Calculated properties

N2H4(ads) → NH2NH(ads) + H(ads) on Rh(111) at a CH2CHCH2 precoverage of 3.0 nm⁻², 1.01 nm² cell by harmonic transition-state theory on optB88-vdW//rev-vdW-DF2 (remark: the same calculation in rev-vdW-DF2 missed its lab check on clean surfaces' barriers) => log10 k_fwd (s⁻¹) at 200 °C 6.4, log10 k_fwd (s⁻¹) at 300 °C 7.3, log10 k_fwd (s⁻¹) at 400 °C 8.0, 300 °C reverse rate constant per site at unit coverages, log10(k/s⁻¹) 4.4
*CH3CH2OH → *CH2CH2OH + *H over Ru(0001) by harmonic transition-state theory on RPBE//rev-vdW-DF2 => log10 k_fwd (s⁻¹) at 200 °C 4.1, log10 k_fwd (s⁻¹) at 300 °C 5.5, log10 k_fwd (s⁻¹) at 400 °C 6.4, 300 °C reverse rate constant per site at unit coverages, log10(k/s⁻¹) 6.8, log10 of the reactive sticking coefficient at 300 °C -11.0
reaction Ti(CH3)CpCl2* + H* → TiCpCl2* + CH4* on Al-terminated Al3Ti(110) by harmonic transition-state theory on optB88-vdW//rev-vdW-DF2 (remark: the same calculation in rev-vdW-DF2 missed its lab check on barriers; the barrier may be far too high, as the path may not begin at the reactant's lowest pose) => lg(k_f/s⁻¹) at 200 °C, site-normalised, unit coverages 2.7, lg(k_f/s⁻¹) at 300 °C, site-normalised, unit coverages 4.6, lg(k_f/s⁻¹) at 400 °C, site-normalised, unit coverages 5.9, 300 °C reverse rate constant per site at unit coverages, log10(k/s⁻¹) -7.4
Ir(cyclo[CCHCHCHCH])(cod)* → Ir(cod)* + cyclo[CCHCHCHCH]* on Ir(111), cod: 1,5-cyclooctadiene by harmonic transition-state theory on optB88-vdW//rev-vdW-DF2 (remark: the same calculation in rev-vdW-DF2 missed its lab check on barriers; the saddle has no imaginary mode on a rigid slab) => log10 k_fwd (s⁻¹) at 200 °C 7.9, log10 k_fwd (s⁻¹) at 300 °C 8.8, log10 k_fwd (s⁻¹) at 400 °C 9.5, 300 °C reverse rate constant per site at unit coverages, log10(k/s⁻¹) 12.4
the reaction BH2Cl* → BH2* + Cl* on Mo(110) by harmonic transition-state theory on optB88-vdW//rev-vdW-DF2 (remark: the same calculation in rev-vdW-DF2 missed its lab check on barriers; the saddle has no imaginary mode on a rigid slab) => log10 k_fwd (s⁻¹) at 200 °C 11.6, log10 k_fwd (s⁻¹) at 300 °C 11.9, log10 k_fwd (s⁻¹) at 400 °C 12.1, 300 °C reverse rate constant per site at unit coverages, log10(k/s⁻¹) 3.1, log10 of the reactive sticking coefficient at 300 °C 0.0
the reaction TiCpCl3* → TiCpCl2* + Cl* on Si-terminated C49-TiSi2(021) (axes a < c < b) by harmonic transition-state theory on rev-vdW-DF2 (remark: this method missed its lab check on barriers; DFT didn't follow the whole path) => log10 k_fwd (s⁻¹) at 200 °C 10.8, log10 k_fwd (s⁻¹) at 300 °C 11.1, log10 k_fwd (s⁻¹) at 400 °C 11.2, log10 of the reactive sticking coefficient at 300 °C -2.2
the reaction SiCl2OH* → SiClOH* + Cl* on Mo/Si-terminated tetragonal MoSi2(110) by harmonic transition-state theory on RPBE//rev-vdW-DF2 (remark: the saddle is mainly another motion than the bond's breaking) => log10 k_fwd (s⁻¹) at 200 °C 12.8, log10 k_fwd (s⁻¹) at 300 °C 12.7, log10 k_fwd (s⁻¹) at 400 °C 12.7, 300 °C reverse rate constant per site at unit coverages, log10(k/s⁻¹) 9.2
N2H4* dissociation to NH2NH* and H* on the Mo/N termination of β-Mo2N(001) by harmonic transition-state theory on rev-vdW-DF2 (remark: this method missed its lab check on barriers) => log10 k_fwd (s⁻¹) at 200 °C 9.0, log10 k_fwd (s⁻¹) at 300 °C 9.7, log10 k_fwd (s⁻¹) at 400 °C 10.2, 300 °C reverse rate constant per site at unit coverages, log10(k/s⁻¹) 2.5, log10 of the reactive sticking coefficient at 300 °C 0.0
SiHCH3* → CH3* + SiH* on Co/Si-terminated CoSi(100) by harmonic transition-state theory on RPBE//rev-vdW-DF2 => log10 k_fwd (s⁻¹) at 200 °C 1.1, log10 k_fwd (s⁻¹) at 300 °C 3.1, log10 k_fwd (s⁻¹) at 400 °C 4.5, 300 °C reverse rate constant per site at unit coverages, log10(k/s⁻¹) 8.4
*SiHCl2 → *SiHCl + *Cl over Ni(111) by harmonic transition-state theory on rev-vdW-DF2 (remark: this method missed its lab check on barriers) => log10 k_fwd (s⁻¹) at 200 °C 12.0, log10 k_fwd (s⁻¹) at 300 °C 12.1, log10 k_fwd (s⁻¹) at 400 °C 12.1, 300 °C reverse rate constant per site at unit coverages, log10(k/s⁻¹) 7.6